Computed values

DFT (r2SCAN) gives Cu6TiNbSe8 (space group P-42m) an average volume per atom of 23 A^3/atom.
r2SCAN+rVV10 predicts that MgSnGe2Cl8 (space group P-1) has an average volume per atom of 26 A^3/atom.